| crystal | symmetry | case | method | remark | result |
|---|---|---|---|---|---|
| Ta2RuFe3 | #194 | - | HSE12 | - | density of states within about 0.4 eV of the Fermi energy 0.439 states/eV per atom; near-EF spin polarization 35.93 %; highest spin magnetic moment among all atomic sites 3.285 μ_B |
| La5Al2Sn | I4/mcm | - | r2SCAN | - | density of states within about 0.4 eV of the Fermi energy 1.000 states/eV per atom |
| Pt4S2Se5Te | #156 | neutral vacancy on the Pt sublattice (site 3 of 4), supercell of 36 atoms | r2SCAN | - | density of states within about 0.4 eV of the Fermi energy 0.315 states/eV per atom |
| La3BiSe2 | #164 | I incorporated on the Se sublattice, substituted fraction x = 1/8 | r2SCAN+D4 | - | density of states within about 0.4 eV of the Fermi energy 0.510 states/eV per atom |
| La6IrCo | P-1 | - | PBEsol | - | density of states within about 0.4 eV of the Fermi energy 1.151 states/eV per atom |
| Cu2Ti3CrS8 | #166 | neutral Cu-on-Ti antisite defect, supercell of 28 atoms | HSE06 | not the ground state | density of states within about 0.4 eV of the Fermi energy 0.144 states/eV per atom; highest spin magnetic moment among all atomic sites 2.910 μ_B |
| Ta2Zn3Al3 | #47 | neutral Al-on-Ta antisite defect, supercell of 32 atoms | r2SCAN | - | density of states within about 0.4 eV of the Fermi energy 0.296 states/eV per atom |
| Ga8N3As4Sb | #156 | Si incorporated on the As sublattice (site 2 of 4), 25% Si substitution | HSE06 | - | density of states within about 0.4 eV of the Fermi energy 0.116 states/eV per atom |
| LaRuRhAs2 | #119 | neutral H at an interstitial site, supercell of 25 atoms | SOGGA11 | - | density of states within about 0.4 eV of the Fermi energy 0.561 states/eV per atom |
| Ta4Mo3Ir | #47 | neutral vacancy on the Ta sublattice (next to 2 Ir and 6 Mo), supercell of 32 atoms | BLYP | - | density of states within about 0.4 eV of the Fermi energy 0.690 states/eV per atom |
| Sr2GeAsSb | #2 | - | PBEsol | - | density of states within about 0.4 eV of the Fermi energy 0.190 states/eV per atom |
| Y6PtIn2 | P-62m | Ta substituting for Y (14-fold site), 1 in 18 | HSE06 | - | density of states within about 0.4 eV of the Fermi energy 0.873 states/eV per atom |
| Ba3Mg2Zn | P4/mmm | Cd substituting for Zn, 1 in 4 | M11-L | - | density of states within about 0.4 eV of the Fermi energy 1.154 states/eV per atom |
| TiCu2 | Cmcm | (100) surface, 7.9 Å film | r2SCAN+D3(BJ)-ATM | - | density of states within about 0.4 eV of the Fermi energy 1.013 states/eV per atom |
| TiNbMoCo | #216 | Cu incorporated on the Co sublattice, substituted fraction x = 1/8 | PBEsol | - | density of states within about 0.4 eV of the Fermi energy 0.744 states/eV per atom; near-EF spin polarization 2.84 %; highest spin magnetic moment among all atomic sites 0.146 μ_B |
| Hf3Rh2In3 | #157 | Ga incorporated on the In sublattice, substituted fraction x = 1/18 | r2SCAN | - | density of states within about 0.4 eV of the Fermi energy 0.414 states/eV per atom |
| δ-AuSn | - | - | r2SCAN+SOC | - | density of states within about 0.4 eV of the Fermi energy 0.306 states/eV per atom |
| LiO8 | #2 | - | rVV10 | doubtful: a missing or small moment may come from starting with too little spin, or none | density of states within about 0.4 eV of the Fermi energy 0.328 states/eV per atom |
| La6As2SbBi3 | #12 | - | BEEF-vdW | - | density of states within about 0.4 eV of the Fermi energy 0.217 states/eV per atom |
| Ba2Au4Ga3Sn | #115 | neutral vacancy on the Ga sublattice (4-fold site), supercell of 30 atoms | HISS | - | density of states within about 0.4 eV of the Fermi energy 0.377 states/eV per atom |
| Y8P3Te4Se | #166 | La incorporated on the Y sublattice (next to 3 P and 3 Te), substituted fraction x = 1/16 | r2SCAN | - | density of states within about 0.4 eV of the Fermi energy 0.365 states/eV per atom |
| FeCo2NiB4 | #6 | - | OFR2 | - | density of states within about 0.4 eV of the Fermi energy 0.383 states/eV per atom |
| Si7C5 | Pm | - | GFN1-xTB (tight binding) | - | density of states within about 0.4 eV of the Fermi energy 0.187 states/eV per atom |
| AuSbTe2 | #65 | neutral interstitial Au, supercell of 32 atoms | HSEsol | - | density of states within about 0.4 eV of the Fermi energy 0.384 states/eV per atom |
| UNI | - | 2D sheet | HSE06 | doubtful | density of states within about 0.4 eV of the Fermi energy 0.050 states/eV per atom; near-EF spin polarization 99.92 % |
| Ti3W | #63 | neutral vacancy on the Ti sublattice (14-fold site), supercell of 32 atoms | PBEsol | - | density of states within about 0.4 eV of the Fermi energy 1.513 states/eV per atom |
| GdRuO4 | #14 | - | PBEsol | not the ground state | density of states within about 0.4 eV of the Fermi energy 0.603 states/eV per atom; near-EF spin polarization 0.93 %; highest spin magnetic moment among all atomic sites 6.828 μ_B |
| IrCuIn4 | #69 | neutral vacancy on the In sublattice, supercell of 24 atoms | PBEsol | - | density of states within about 0.4 eV of the Fermi energy 0.466 states/eV per atom |
| A15 Nb3Au | - | Y incorporated on the Nb sublattice, substituted fraction x = 1/24 | PBEsol | - | density of states within about 0.4 eV of the Fermi energy 1.100 states/eV per atom |
| HfZrMoRh | #216 | Ag incorporated on the Rh sublattice, substituted fraction x = 1/8 | HSE06 | - | density of states within about 0.4 eV of the Fermi energy 0.493 states/eV per atom |
| La3Pd2Sn4 | #12 | - | r2SCAN | - | density of states within about 0.4 eV of the Fermi energy 0.531 states/eV per atom |
| W2TiSiC4 | #156 | - | WC | doubtful: the average over energy may be far from the value at the Fermi level itself, and can even change the other way | density of states within about 0.4 eV of the Fermi energy 0.419 states/eV per atom |